1. a-InGaZnO₄ (cooling rate 3 K/ps), In atom (bonded to 6 O at 2.11 to 2.51 Å), defect-free, quenched sample 5: LAK on r2SCAN geometries (remark: such values missed their lab check, which had only other elements; a learned potential made the glass) ¹¹⁵In NMR quadrupolar coupling parameter C_Q 263 MHz